Calculated properties

## amorphous multicomponent oxide with In, Ga and Zn cations in a mole ratio of 2:1:3, O atom (bonded to 1 In, 1 Ga and 2 Zn; 3.90 Å from the defect) at an O vacancy (charge +2; the missing O was bonded to 2 In and 2 Zn; nearest metals Zn at 2.5 Å, Zn at 2.5 Å, In at 2.5 Å, In at 3.0 Å and Zn at 3.1 Å)
r²SCAN results
remark: not checked against measurements; a learned potential made the glass; without the cell's charged background, about 0.2 eV higher per unit of positive charge; with the core hole its sign may differ
initial-state O 1s binding-energy shift (relative to its element's mean in the defect-free film): 0.65 eV
initial-state O 1s binding-energy shift (relative to the same atom without the defect): 0.01 eV

## amorphous InGaZnO4 with a low mass density of 4.75 g cm⁻³, O atom (bonded to 1 In, 1 Ga and 1 Zn; 3.10 Å from the defect) at an O vacancy holding one H (charge -1; as H on metal; the missing O was bonded to 1 In, 1 Ga and 1 Zn; nearest metals In at 1.7 Å, Zn at 1.8 Å, Ga at 2.3 Å, In at 3.7 Å and In at 4.2 Å)
r²SCAN results
remark: not checked against measurements; a learned potential made the glass; metals trap two of the electrons, and in HSE06 such forms are almost never as stable as charge +1; without the cell's charged background, about 0.2 eV higher per unit of positive charge; with the core hole its sign may differ
initial-state O 1s binding-energy shift (relative to its element's mean in the defect-free film): -0.46 eV
initial-state O 1s binding-energy shift (relative to the same atom without the defect): 0.07 eV

## amorphous multicomponent oxide with In, Ga and Zn cations in a mole ratio of 1:3:2, O atom (bonded to 3 Ga; 2.74 Å from the defect) at an O vacancy holding one H (charge -1; as H on metal; the missing O was bonded to 1 In and 3 Ga; nearest metals Ga at 1.8 Å, Ga at 2.2 Å, In at 2.2 Å, Ga at 2.4 Å and Ga at 3.0 Å)
r²SCAN results
remark: not checked against measurements; a learned potential made the glass; metals trap two of the electrons, and in HSE06 such forms are almost never as stable as charge +1; includes a lasting rearrangement of the glass; without the cell's charged background, about 0.2 eV higher per unit of positive charge; with the core hole its sign may differ
initial-state O 1s binding-energy shift (relative to its element's mean in the defect-free film): 0.53 eV
initial-state O 1s binding-energy shift (relative to the same atom without the defect): -0.27 eV

## amorphous multicomponent oxide with In, Ga and Zn cations in a mole ratio of 3:1:2, O atom (bonded to 1 In, 1 Ga and 1 Zn; 3.90 Å from the defect) at interstitial H (charge +1; as a hydroxyl; nearest metals Zn at 2.3 Å, Zn at 2.3 Å, Zn at 2.5 Å, In at 2.6 Å and In at 2.7 Å)
r²SCAN results
remark: not checked against measurements; a learned potential made the glass; without the cell's charged background, about 0.2 eV higher per unit of positive charge; with the core hole its sign may differ
initial-state O 1s binding-energy shift (relative to its element's mean in the defect-free film): -0.19 eV
initial-state O 1s binding-energy shift (relative to the same atom without the defect): 0.11 eV

## amorphous In-Ga oxide (In:Ga = 1:5), O atom (bonded to 3 Ga; 2.71 Å from the defect) at interstitial H (charge -1; as H on metal; nearest metals Ga at 1.6 Å, Ga at 2.6 Å, Ga at 3.1 Å, Ga at 3.2 Å and Ga at 3.3 Å)
r²SCAN results
remark: not checked against measurements; a learned potential made the glass; usually not the lowest form at this charge; without the cell's charged background, about 0.2 eV higher per unit of positive charge; with the core hole its sign may differ
initial-state O 1s binding-energy shift (relative to its element's mean in the defect-free film): -0.43 eV
initial-state O 1s binding-energy shift (relative to the same atom without the defect): -0.21 eV

## amorphous multicomponent oxide with In, Ga and Zn cations in a mole ratio of 2:1:2, O atom (bonded to 3 In and 1 Ga; 3.07 Å from the defect) at interstitial H (charge -1; as a hydroxyl; nearest metals Zn at 2.5 Å, In at 2.6 Å, Ga at 2.6 Å, Zn at 2.6 Å and Zn at 2.7 Å)
r²SCAN results
remark: not checked against measurements; a learned potential made the glass; it may ionize in a larger cell; metals trap two of the electrons, and in HSE06 such forms are almost never as stable as charge +1; without the cell's charged background, about 0.2 eV higher per unit of positive charge; with the core hole its sign may differ
initial-state O 1s binding-energy shift (relative to its element's mean in the defect-free film): 0.20 eV
initial-state O 1s binding-energy shift (relative to the same atom without the defect): -0.11 eV

## a-GaZnO (Ga:Zn = 5:1), O atom (bonded to 2 Ga and 1 Zn; 3.13 Å from the defect) at interstitial H (charge -1; as a hydroxyl; nearest metals Ga at 2.5 Å, Ga at 2.6 Å, Ga at 2.6 Å, Ga at 2.7 Å and Ga at 2.8 Å)
r²SCAN results
remark: not checked against measurements; a learned potential made the glass; metals trap two of the electrons, and in HSE06 such forms are almost never as stable as charge +1; without the cell's charged background, about 0.2 eV higher per unit of positive charge; with the core hole its sign may differ
initial-state O 1s binding-energy shift (relative to its element's mean in the defect-free film): -0.08 eV
initial-state O 1s binding-energy shift (relative to the same atom without the defect): 0.21 eV

## amorphous multicomponent oxide with In, Ga and Zn cations in a mole ratio of 5:1:6, O atom (bonded to 4 In; 2.82 Å from the defect) at an O vacancy (charge +2; the missing O was bonded to 2 In and 1 Zn; nearest metals Zn at 2.1 Å, In at 2.4 Å, In at 2.4 Å, Zn at 3.0 Å and In at 3.3 Å)
r²SCAN results
remark: not checked against measurements; a learned potential made the glass; includes a lasting rearrangement of the glass; without the cell's charged background, about 0.2 eV higher per unit of positive charge; with the core hole its sign may differ
initial-state O 1s binding-energy shift (relative to its element's mean in the defect-free film): 0.46 eV
initial-state O 1s binding-energy shift (relative to the same atom without the defect): -0.07 eV